Simulation summary

crystal, symmetry, system, method, result
ordered Ge0.5Sn0.5S0.25Te0.625Se0.125, No. 10, -1.5% biaxial strain in the (001) plane, PET-OMAD-S (machine-learned potential), "strain energy per atom 1.862 meV/atom; average in-plane normal stress (+ tensile, − compressive) -0.842 GPa"
Pb3SnSe3Te, No. 38, -3% biaxial strain in the (001) plane, PET-MAD-S 1.6 (machine-learned potential), "strain energy per atom 14.09 meV/atom; average in-plane normal stress (+ tensile, − compressive) -2.538 GPa"
HfRhP (hafnium rhodium phosphide), No. 62, "+3% biaxial strain in the (001) plane, other dimensions held", SevenNet-0 (machine-learned potential), "strain energy per atom 28.20 meV/atom; average in-plane normal stress (+ tensile, − compressive) 9.126 GPa"
Ca2ZnNSb, No. 11, "+1% biaxial strain in the (100) plane, other dimensions held", PET-OMAD-S (machine-learned potential), "strain energy per atom 1.667 meV/atom; average in-plane normal stress (+ tensile, − compressive) 1.215 GPa"
Zn5HgSe3Te3, No. 156, +6.75% shear strain between [11-20] and [1-100], PET-MAD-S 1.6 (machine-learned potential), strain energy per atom 8.541 meV/atom; tangential stress 1.506 GPa
ordered In0.25Al0.75Sb0.5As0.5, No. 160, -2.25% biaxial strain in the (0001) plane, MACE-MPA-0 (machine-learned potential), "strain energy per atom 8.979 meV/atom; average in-plane normal stress (+ tensile, − compressive) -2.352 GPa"
ZrTiVN3 (zirconium titanium vanadium nitride), No. 156, -3% biaxial strain in the (11-20) plane, PET-OMat-S (machine-learned potential), "strain energy per atom 26.40 meV/atom; average in-plane normal stress (+ tensile, − compressive) -14.52 GPa"
ordered Mg0.2Hg0.8S0.4Se0.6, No. 160, "-2.25% biaxial strain in the (0001) plane, other dimensions held", DFT (PBEsol), "strain energy per atom 11.08 meV/atom; average in-plane normal stress (+ tensile, − compressive) -2.999 GPa"
ordered Cd0.125Hg0.375Zn0.5Se, No. 156, +1.6% biaxial strain in the (10-10) plane, MACE-MPA-0 (machine-learned potential), "strain energy per atom 3.195 meV/atom; average in-plane normal stress (+ tensile, − compressive) 1.182 GPa"
Mg6SnAl, P4/mmm, +1% biaxial strain in the (100) plane, SevenNet-0 (machine-learned potential), "strain energy per atom 0.695 meV/atom; average in-plane normal stress (+ tensile, − compressive) 0.500 GPa"
HgMg4S5, I-4, +4.5% uniaxial strain along [110], CHGNet 0.3.0 (machine-learned potential), "strain energy per atom 2.840 meV/atom; uniaxial stress (+ tensile, − compressive) 0.906 GPa"
ordered Hf0.75Zr0.25O2, No. 115, "-3% biaxial strain in the (110) plane, other dimensions held", MACE-MPA-0 (machine-learned potential), "strain energy per atom 30.21 meV/atom; average in-plane normal stress (+ tensile, − compressive) -15.43 GPa"
Cu2GaAlSe4, Aem2, "+3.6% biaxial strain in the (001) plane, other dimensions held", PET-OMat-S (machine-learned potential), "strain energy per atom 21.39 meV/atom; average in-plane normal stress (+ tensile, − compressive) 3.883 GPa"
BaTi2O5 (barium titanium oxide), No. 12, +1.12% shear strain between [100] and [010], SevenNet-l3i5 (machine-learned potential), strain energy per atom -1.310 meV/atom; tangential stress 0.761 GPa
BaTiSe3, P3m1, +4.5% shear strain between [0001] and [11-20], MS2, strain energy per atom 4.956 meV/atom; tangential stress 1.329 GPa
LaMn2GeSi, No. 107, +1.5% biaxial strain in the (001) plane, DFT (PBEsol), "strain energy per atom 4.204 meV/atom; average in-plane normal stress (+ tensile, − compressive) 2.766 GPa"